First-principles data

FeRuLaSi₂ (I-4m2)
functional: r²SCAN
average volume per atom: 17 Å³/atom

B1 barium oxide, +1.5% shear strain between [001] and [110]
functional: GGA-PBEsol
remark: doubtful
electron effective mass: 0.49 m_e
expt.: unstrained BaO (phase not stated): electron mass = 0.59 m_e (600 K, Hall mobility)

Mg₇CdS₆Se₂ (P3m1)
functional: r2SCANh
average volume per atom: 24 Å³/atom

ZrHfCu₄Se₆ (Pm), -1.6% uniaxial strain along [010]
functional: r2SCAN+D3(BJ)
maximum first-shell bond length around selenium: 2.772 Å
avg. transverse strain εT: 0.429 %

Cu₂Ag₂Ni₃ (C2/m)
functional: EAM (force field)
lowest q = 0 optical phonon frequency ν_opt (minus sign if imaginary): 73.10 cm^-1

HfNi4S4 (I-42m)
functional: SevenNet-l3i5 (machine-learned potential)
single-crystal elastic constant C44: 7.86 GPa
νH: 0.421
longitudinal acoustic velocity (polycrystalline average): 4.367 km s⁻¹
transverse sound velocity vt of the polycrystalline aggregate: 1.609 km s⁻¹
ΘD (elastic): 213.6 K

CrCo2PtN (P4/mmm)
functional: SevenNet-l3i5 (machine-learned potential)
bulk modulus B0: 251 GPa

LuNaTe₂ (P-6m2)
functional: PET-OMAD-S (machine-learned potential)
Hill shear modulus: 9.86 GPa
Young's modulus E in the Hill approximation: 26.47 GPa
maximum phonon frequency at Γ (simulation cell): 172.0 cm^-1
relative energy E_rel (reference: P63/mmc ordering): 156.0 meV per atom
νH: 0.342
longitudinal acoustic velocity (polycrystalline average): 2.533 km s⁻¹

CH₂As₄ (P1)
functional: PET-OMat-S+D3(BJ) (machine-learned potential)
remark: doubtful: it relaxed to a cell whose proportions differ from the given one's by over 8%
enthalpy of formation: 0.4 eV atom⁻¹

SnZrSSe₃ (Cm), +1.6% biaxial strain in the (100) plane
functional: HSE06+D3(BJ)
remark: doubtful
calculated minimum direct band gap: 0.538 eV

PoSbBr (P3m1)
functional: PET-MAD-S 1.6+D3(BJ) (machine-learned potential)
Hill shear modulus: 13.24 GPa
Young's modulus E in the Hill approximation: 34.47 GPa
single-crystal elastic constant C11: 50.06 GPa
single-crystal elastic constant C12: 17.04 GPa
single-crystal elastic constant C13: 21.79 GPa
single-crystal elastic constant C33: 39.97 GPa

Al₄GaAs₂Sb₃ (I-4m2), -0.5% biaxial strain in the (001) plane
functional: PBEsol+D3(BJ)
calculated minimum direct band gap: 1.046 eV

NaCl-type tin selenide
functional: MACE-MPA-0 (machine-learned potential)
total energy with respect to the I4/mmm structure: -9.42 meV per atom

IrMnLiO₆ (P-31m)
functional: GGA-PBEsol
total magnetic moment per atom: 0.2 μB/atom

BiSeCl (P21/m)
functional: r2SCAN+D3(BJ)
average volume per atom: 30 Å³/atom

In₄AgAuNi₂ (P2/m)
functional: PET-OMat-S (machine-learned potential)
lowest q = 0 optical phonon frequency ν_opt (minus sign if imaginary): 45.15 cm^-1

GaRuPdHf (F-43m)
functional: WC
DOS within ~0.2 eV of EF: 0.657 states/eV per atom
mean magnitude of the group velocity on the Fermi surface: 4.094 10⁵ m/s

NiCo₅Fe₆ (Immm)
functional: GGA-PBEsol
bulk modulus B0: 217 GPa

Cs3FeSe4 (I4/mmm)
functional: HSE
remark: not the ground state; doubtful: two programs disagree under PBEsol
maximum spin magnetic moment on a single atom: 3.415 μ_B

Ag₂PbGeO₄ (I222), at 16 GPa
functional: vdW-DF-C09
directionally averaged hole effective mass (harmonic mean): 0.763 m_e

AlPt₂Lu (Fm-3m), on the lattice of ScPt2Al
functional: GGA-PBEsol
bulk modulus B0: 220 GPa

AlWO₄ (Immm)
functional: MS-B86bl
remark: doubtful: the cells may differ in a second way, such as a distortion that only some of them made, so their differences needn't come from the stated change
DOS within ~0.4 eV of EF: 0.336 states/eV per atom

Cs2YScSe4 (P-3m1), +3.6% biaxial strain in the (11-20) plane
functional: r²SCAN
average volume per atom: 33 Å³/atom

CoAu7Si2 (I4/mmm)
functional: r²SCAN
total magnetic moment per atom: 0.2 μB/atom